DFT results

Formula & Symmetry & Method & Total density of states (TDOS) at E$_F$ [per eV per atom] \\
\hline
U$_2$Al$_3$Si & R$\bar{3}$m, rhombohedral & r2SCAN & 0.557 \\